Tl2FeGaS4 [C2] was studied in r2SCAN+rVV10, averaged at 300 K, where its mean hole mass equals 1.29 mₑ.
Within r2SCAN+D4, averaged at 300 K, Li3H(OH)2 [P21/m] is found to have a mean hole mass of 6.91 mₑ.
Within r2SCAN, averaged at 300 K, BaCa2H6 [P-62m] is found to have a mean hole mass of 2.06 mₑ.
TlSbS2 [P21/c] was studied in r2SCAN+rVV10, averaged at 300 K, where its mean hole mass equals 0.43 mₑ.
Within r2SCAN, averaged at 300 K, Ba8HfSn7O24 [Pm-3m] is found to have a mean hole mass of 2.02 mₑ.
Within r2SCAN+U, averaged at 300 K, La2NiMnO6 (lanthanum nickel manganese oxide) [I4/m] is found to have a mean hole mass of 0.85 mₑ.
kesterite-type copper zinc tin sulfide was studied in r2SCAN, averaged at 300 K, where its mean hole mass equals 0.85 mₑ.
Within a calculation of effective masses (r2SCAN on HSE06's structure, without spin-orbit coupling), NaCuHfSe3 [Cmcm] is found to have a mean hole mass of 0.51 mₑ, a density-of-states mass of the electrons of 1.11 mₑ, an electron mass in the lightest direction of 0.21 mₑ, an electron mass in the heaviest direction of 2.79 mₑ, an electrons' distance to the next band at their edge of 0.15 eV and a density-of-states mass of the holes of 1.31 mₑ.
LiInSeS [Pmm2] was studied in a calculation of effective masses (r2SCAN on HSE06's structure, without spin-orbit coupling), where its mean hole mass equals 0.92 mₑ, its density-of-states mass of the electrons equals 0.22 mₑ, its electron mass in the lightest direction equals 0.22 mₑ, its electron mass in the heaviest direction equals 0.26 mₑ, its electrons' distance to the next band at their edge equals 1.60 eV and its density-of-states mass of the holes equals 2.99 mₑ.
Mg2PI [R-3m] was studied in r2SCAN+rVV10, averaged at 300 K, where its mean hole mass equals 0.869 mₑ.
Within a calculation of effective masses (r2SCAN on HSE06's structure, without spin-orbit coupling), Sr2YSbO6 [Fm-3m] is found to have a mean hole mass of 2.08 mₑ, a density-of-states mass of the electrons of 0.38 mₑ, an electron mass in the lightest direction of 0.39 mₑ, an electron mass in the heaviest direction of 0.39 mₑ, an electrons' distance to the next band at their edge of 0.94 eV and a density-of-states mass of the holes of 6.14 mₑ.
Within a calculation of effective masses (r2SCAN on HSE06's structure, without spin-orbit coupling), Ba2LuBiO6 [Fm-3m] is found to have a mean hole mass of 1.16 mₑ, a density-of-states mass of the electrons of 0.34 mₑ, an electron mass in the lightest direction of 0.35 mₑ, an electron mass in the heaviest direction of 0.35 mₑ, an electrons' distance to the next band at their edge of 2.67 eV and a density-of-states mass of the holes of 10.59 mₑ.
Within r2SCAN+rVV10, averaged at 300 K, BaAgP [P63/mmc] is found to have a mean hole mass of 0.22 mₑ.
SrCaPb [Pnma] was studied in r2SCAN+rVV10, averaged at 300 K, where its mean hole mass equals 0.41 mₑ.
LuAuO2 [P63/mmc] was studied in r2SCAN, averaged at 300 K, where its mean hole mass equals 0.92 mₑ.
SrCu2SiSe4 [I222] was studied in PBE, averaged at 300 K, where its mean hole mass equals 0.43 mₑ.